{"compound": "PbCd2SeTe2", "space_group": "P3m1", "system": "at 0.5 GPa", "method": "DFT-PBEsol", "average electron effective mass [m_e]": 0.18}
{"compound": "tetragonal Ag₂Pt₄MoTi", "space_group": "P4̄m2, #115", "method": "OFR2", "remark": "doubtful: it includes the strain energy of another functional's geometry", "formation enthalpy [eV per atom]": -0.15}
{"compound": "tetragonal PbZn₂Y₂", "space_group": "P4/mbm, #127", "method": "DFT-PBEsol", "bulk modulus B [GPa]": 69}
{"compound": "double perovskite NbAlSr₂O₆", "system": "+2.25% biaxial strain parallel to (111)", "method": "DFT (LDA)", "remark": "doubtful: the result may have an error that comes from the set-up or the analysis", "average electron effective mass [m_e]": 0.88}
{"compound": "tetragonal Zr₃GeO₈", "space_group": "I4̄2m, #121", "system": "+1.6% axial strain in the [001] direction", "method": "rSCAN", "calculated E_gap [eV]": 4.64}
{"compound": "MnFe14Si", "space_group": "Cmmm", "system": "+0.75% uniaxial strain along [100]", "method": "DFT-r2SCAN", "calculated E_gap [eV]": 0.00}
{"compound": "monoclinic Pb₃Sn₃S₂Te₄", "space_group": "Pm, #6", "method": "N12", "remark": "doubtful: the gap is so narrow that the bands may be crossed or inverted", "calculated E_g^dir [eV]": 0.107}
{"compound": "cubic GaZnRuIr", "space_group": "F4̄3m, #216", "system": "+1% biaxial strain parallel to (110)", "method": "CHGNet 0.3.0 (machine-learned potential)", "mean atomic volume [Å³ per atom]": 14.0}
{"compound": "monoclinic PtPd₄Mn", "space_group": "C2/m, #12", "system": "+3% biaxial strain parallel to (001)", "method": "DFT-PBEsol", "D(E) averaged from about 0.4 eV below to about 0.4 eV above E_F [states/eV per atom]": 1.112, "maximum local spin moment [μ_B]": 3.955, "strain energy [meV atom⁻¹]": 25.91, "direction-averaged in-plane stress σ_ip (positive for tension) [GPa]": 8.718}
{"compound": "cubic NiPtMo₂Si₂", "space_group": "F4̄3m, #216", "method": "PBEsol+DMFT", "largest local d moment surviving at long times in the paramagnet [μ_B]": 0.632, "max. d-shell μ_inst [μ_B]": 1.898, "QP mass enhancement": 1.342}
{"compound": "VFeCoPd", "space_group": "Pmmm", "method": "WC", "remark": "doubtful", "magnetic moment per atom [μ_B/atom]": 0.46}
{"compound": "trigonal Pd₂LaBaP₂", "space_group": "P3̄m1, #164", "method": "DFT-PBEsol", "mean atomic volume [Å³ per atom]": 21.9}